crystal & space group & system & theory & remark & result \\
\hline
monoclinic HfO2 & P21/c & Ti on Hf's site next to interstitial Li, net spin 1 μB at charge 0 and 2 μB at charge -1 & HSE & such energies were too low in their lab check & vertical photoionisation energy for electron release from charge state -1 1.75 eV \\
alpha-Al$_2$O$_3$ & - & silicon–hydrogen complex ($\mathrm{Si_{Al}}$–$\mathrm{H_{i}}$), spin magnetic moments of 1 and 0 μB in charge states -1 and -2, respectively, metastable in charge state -2 & HISS & such values missed their lab check & vertical photoionisation energy for electron release from charge state -2 3.36 eV; classical (Franck-Condon) emission energy for radiative hole capture at charge -2 6.09 eV \\